{"formula": "Hf2S10TaZr2", "sg": "P-3m1, No. 164", "xc": "r²SCAN+D3(BJ)", "electronic density of states near the Fermi level (within about 0.4 eV) [states/eV per atom]": 0.206}
{"formula": "LaYAgZn", "sg": "P4mm", "xc": "PET-MAD-S 1.6 (machine-learned potential)", "V/N [Å³ per atom]": 25}
{"formula": "L12 CrPt3", "sg": "Pm-3m", "case": "Sb substituting for Cr, 1 in 8", "xc": "DFT-r2SCAN", "remark": "doubtful", "energy of substitution [eV]": 0.7}
{"formula": "Ni2O7V2", "sg": "C2/c, No. 15", "xc": "DFT-HSE06", "remark": "not the ground state", "m_e* [m₀]": 1.92}
{"formula": "BaGaPd", "sg": "P63/mmc, No. 194", "xc": "PET-OMat-S (machine-learned potential)", "bulk modulus K [GPa]": 42}
{"formula": "Mg2SSe5Zn4", "sg": "P3m1, No. 156", "xc": "SevenNet-l3i5 (machine-learned potential)", "bulk modulus K [GPa]": 53}
{"formula": "CaGa2Pt(010) surface", "sg": "Cmcm, No. 63", "case": "10.1 Å film", "xc": "r²SCAN+SOC", "electronic density of states near the Fermi level (within about 0.2 eV) [states/eV per atom]": 0.467}
{"formula": "ordered Hf0.2Ti0.8Te2", "sg": "P-3m1, No. 164", "case": "neutral Ti_Te defect (site 4 of 5), 45-atom cell", "xc": "r²SCAN+D3(BJ)", "mean outward NN displacement Δr around the defect [Å]": 0.041, "largest atomic shift in the host crystal [Å]": 0.156}
{"formula": "SrLa2Al2Ge4", "sg": "Cm", "xc": "DFT-r2SCAN", "volumetric mass density [g/cm^3]": 5.571, "mean nearest-neighbour (NN) spacing [Å]": 2.736, "lattice parameter along the a axis [Å]": 11.96, "b-axis lattice constant [Å]": 4.259, "c-axis lattice parameter [Å]": 8.910, "angle between the a and c axes of the conventional cell [°]": 111.1}
{"formula": "AuCu2Hf3Zn3", "sg": "P31m, No. 157", "xc": "HSE12s", "electronic density of states near the Fermi level (within about 0.4 eV) [states/eV per atom]": 0.499}
{"formula": "Hf2RuRh", "sg": "Fm-3m", "case": "(110) surface, 4.6 Å film", "xc": "DFT-r2SCAN", "mean nearest-neighbour (NN) spacing [Å]": 2.639, "slab thickness between the outermost nuclei [Å]": 2.259, "closest atom–atom distance [Å]": 2.632}
{"formula": "Fe5NbV4(110) surface", "sg": "P4/mmm, No. 123", "case": "4.0 Å film", "xc": "MS1", "remark": "doubtful", "electronic density of states near the Fermi level (within about 0.2 eV) [states/eV per atom]": 0.877, "spin polarization around the Fermi energy [%]": -22.53, "largest atomic spin magnetic moment [μ_B]": 2.001}